Calculated properties

bare Pt(111), ordered monolayer of the carboxylic acid C13H26O2 (R-COOH → RCOO* + ½ H2, R = dodecyl), 5 molecules per nm², 1 per cell
functional: optB88-vdW on rev-vdW-DF2 geometries
remark: this kind of calculation missed its lab check; such changes were mostly too negative; noisy by about 0.05 eV
change in work function on coating: -2.14 eV

amorphous In-Ga mixed oxide with a molar In-to-Ga ratio of 1:2, O atom (bonded to 2 In and 2 Ga; 3.71 Å from the defect) at an O vacancy holding one H (charge -1; as H on metal; the missing O was bonded to 1 In and 3 Ga; nearest metals Ga at 1.4 Å, Ga at 2.0 Å, Ga at 2.3 Å, In at 3.1 Å and Ga at 3.3 Å)
functional: LAK on r2SCAN geometries
remark: such values missed their lab check; a learned potential made the glass; metals trap two of the electrons, and in HSE06 such forms are almost never as stable as charge +1
quadrupole coupling C_Q of ¹⁷O: -3.79 MHz

ordered Hf<sub>0.5</sub>Zr<sub>0.5</sub>O<sub>2</sub> (Pc, #7), tantalum-nitrogen pair (Ta<sub>Hf</sub>–N<sub>O</sub>), polar orthorhombic phase, Hf and Zr in alternate (001) planes, charge +1, spin 1/2, on the O site with 2 Hf and 1 Zr at a mean 2.11 Å, about C1 symmetry, nucleus: Ta with 1 N at 2.00 Å and 6 O at 2.01 to 2.17 Å, part of the defect, 2.0 Å from the atom with the most spin
functional: HSE06
remark: transition-metal guests' couplings missed their lab check; this charge is never the stable one; the PAW potential made test molecules' isotropic parts too large; the isotropic part lacks core polarization; in a test radical the isotropic part was over 25% off the all-electron value
principal ¹⁸¹Ta hyperfine value (smallest in size): -78.4 MHz
principal ¹⁸¹Ta hyperfine value (middle in size): -84.5 MHz
principal ¹⁸¹Ta hyperfine value (largest in size): -86.5 MHz

Ge, sulfur-sulfur pair (S<sub>Ge</sub>–S<sub>Ge</sub>), at the measured lattice, charge +2, atom: Ge with 1 S at 2.39 Å and 3 Ge at 2.43 to 2.47 Å, 2.4 Å from the defect
functional: r2SCAN
Bader charge of Ge (ground state): 0.27 e
change in the Bader charge of Ge (from the perfect crystal): 0.27 e

hydroxylated anatase TiO2(001), with 4.7 terminal OH per nm², reaction O-Ti(NMe2)3* → O-TiH(NMe2)2* + MeN=CH2 (β-hydride elimination; following O-H* + Ti(NMe2)4 → O-Ti(NMe2)3* + HNMe2; the grafted Ti is bonded to one O of the surface), 1.28 nm² cell
functional: rev-vdW-DF2//r2SCAN+rVV10
remark: not checked against measurements; the saddle may be that of another motion; the starting surface has a lower form
activation barrier: 2.08 eV
reverse barrier (from the adsorbed products): 0.38 eV
overall barrier (largest rise from any state to a later one, desorption included): 2.51 eV

Si, antimony-gold pair (Sb<sub>Si</sub>–Au<sub>Si</sub>), charge +1, spin 1/2, about Cs symmetry, nucleus: Sb with 3 Si at 2.53 to 2.54 Å and 1 Au at 2.61 Å, part of the defect, 4.08 Å from the atom with the most spin
functional: PBEsol on HSE06 geometries
remark: the ground state is unsure
quadrupole coupling eQVzz/h of ¹²¹Sb: 253 MHz
net spin on the atom (in its Voronoi cell): 0.016 electrons

Σ59 (7-13)[11-2] symmetric tilt grain boundary in fcc Au
functional: PBEsol + spin-orbit coupling + Landauer transport
remark: the same calculation in r2SCAN missed its lab check; a lower structure may exist
specific resistance: 0.289 fΩ m²
mean electron reflection probability: 20.4 %
Landauer conductance per area: 0.7070 ×10¹⁵ S/m²

hydroxyl-covered (0001) face of hexagonal La<sub>2</sub>O<sub>3</sub> with an areal density of 10.0 OH nm⁻², reaction OH* + HCOOH → O2CH* + H2O (surface group's replacement), 1.20 nm² surface cell
functional: ωB97M-V//r2SCAN+rVV10
remark: not checked against measurements; no saddle was found; the product isn't quite the equation's
overall barrier (largest rise from any state to a later one, desorption included): 0.26 eV